Calculated properties

GaAl2B2N5 [R3m] by r2SCANh -> computed min. direct gap 4.885 eV
Ti3MnFe2 [P4/mmm] by r2SCAN meta-GGA -> DOS near EF (about ±0.2 eV) 0.398 states/eV per atom, DOS spin polarization near EF -55.45 %, highest spin moment of any atom 1.418 μB
ordered SrSe0.5Te0.5 [R-3m] by DFT (PBEsol) -> mass density 4.835 g cm⁻³, avg. NN distance rNN 3.169 angstrom, unit cell dimension a 4.519 angstrom, unit cell dimension c 22.24 angstrom, average Sr-site bond length (6 nearest neighbors) 3.202 angstrom
Li3AuSe2 [R-3c] by MACE-MPA-0 (machine-learned potential) -> shear modulus (VRH average) 13.80 GPa, E_Hill 36.16 GPa, second-order elastic constant C11 43.91 GPa, second-order elastic constant C12 21.04 GPa, second-order elastic constant C13 15.93 GPa, second-order elastic constant C33 108.9 GPa
orthorhombic-II hafnium(IV) oxide by RS-DDH -> computed min. direct gap 5.151 eV [experimental value: HfO2 (phase not stated): smallest direct gap 5.9 eV]
Zn4OTe3 [P-43m], +3% biaxial strain parallel to (001), zero out-of-plane strain by AM05 -> DOS near EF (about ±0.2 eV) 0.230 states/eV per atom, E(ε) − E(0) 14.98 meV atom⁻¹, mean in-plane normal stress in the tension-positive convention 3.325 GPa
CdAl4As4Se [R3m] by HSE06 hybrid DFT -> computed min. direct gap 2.383 eV, harmonic average of the effective mass of holes over crystal directions 0.302 m_0
Nb3CrC4 [Pm-3m] by HSE06 hybrid DFT -> magnetic moment per atom 0.3 μ_B/atom